Simulation summary

r2SCAN+rVV10 with HSE06 band edges run on triclinic SnI₄O₁₂ (P1̄), Sn self-interstitial, chemical potentials set by the host's decomposition products (remark: further charges may be stable) finished: E_form (EF at midgap) = 5.18 eV